Simulation summary

- (100)-oriented Hf3C2N surface (C2/m, #12), 20.5 Å thick layer: PBEsol mean NN distance 2.247 Å, separation of the film's two opposite outermost atomic planes 18.34 Å, shortest interatomic distance 2.165 Å
- (100)-oriented ordered KCl0.6Br0.4 surface (Immm, #71), 9.0 Å thick layer: PBEsol mean NN distance 3.049 Å, separation of the film's two opposite outermost atomic planes 6.920 Å, shortest interatomic distance 3.006 Å
- intermetallic HfRu, (110)-oriented film, ≈9 Å thick, Hf → Ti substitution at the outermost Hf sites: PBE mean NN distance 2.643 Å, vertical distance between the top and bottom atoms 6.568 Å, distance from a substituted site to the nearest host atom in the film 2.648 Å
- TiTaAl4 (Amm2), (010) surface, 5.9 Å film: PBE mean NN distance 2.727 Å, separation of the film's two opposite outermost atomic planes 4.073 Å, shortest interatomic distance 2.663 Å